Computed values

Calculations on N on As's site next to O on As's site in zinc-blende GaAs (F-43m) (charge 0, spin 1/2, about Cs symmetry) with HSE06 (remark: this charge is never the stable one) yield a sum of As atomic spin populations of 0.28 electrons, a sum of Ga atomic spin populations of 0.58 electrons, a sum of N atomic spin populations of 0.09 electrons and a sum of O atomic spin populations of 0.06 electrons.